According to DFT (r2SCAN), CdGeAsP(001) in I2_12_12_1, No. 24 (terminated by a half-occupied layer of As, with CdGe beneath) has a tensile surface stress averaged over directions of 1.3 N/m.
According to DFT (r2SCAN), the (001) surface of MgNiIr in Imma (ending in half a plane of Ni over Mg) has a tensile surface stress averaged over directions of 2.0 N/m.
According to DFT (r2SCAN), the (110) surface of BaHg in Pm-3m (ending in BaHg over BaHg) has a tensile surface stress averaged over directions of 0.4 N/m.
At the DFT (r2SCAN) level, Al3Co2La3(001) in C2/m, No. 12 (terminated by a half-occupied layer of Al, with La beneath) shows a tensile surface stress averaged over directions of 1.3 N/m.